Computed values

LiCo$_{3}$O$_{6}$ (C2/m) was studied in r2SCAN+U, where its calculated E$_{g}$ equals 1.68 eV.
VNiPd$_{6}$ (Pm) was studied in r2SCAN meta-GGA, where its mass density equals 10.81 g/cm3, its atomisation energy per atom equals 4.36 eV/atom and its total density of states (TDOS) at E$_{F}$ equals 0.788 per eV per atom.